With DFT-r2SCAN, we obtain for CoSi/ZrO2 (remark: a learned potential made the glass) an electrode work function (WF) after interface cleavage of 4.570 eV and a work per unit area to separate the interface without relaxation of 1.494 J/m^2.